Computed values

Formula & Method & Shortest distance across [Å] & Interface dipole [eV] \\
\hline
MoO$_{2}$(010) [P2$_{1}$/c]/AlP(110) [F$\bar{4}$3m] interface & r²SCAN+rVV10 & 1.69 & 0.706 \\
YAg(100) [Pm$\bar{3}$m]/In$_{4}$Se$_{3}$(100) [Pnnm] interface & r²SCAN+rVV10 & 2.73 & -1.28 \\
Cmcm ScGe2(010) on Fd-3m Ge(110) & r²SCAN+rVV10 & 2.45 & 0.508 \\
Ir(100) [Fm$\bar{3}$m]/InGaP$_{2}$(112) [P$\bar{4}$m2] [zincblende (110)] interface & r²SCAN+rVV10 & 2.27 & 1.44 \\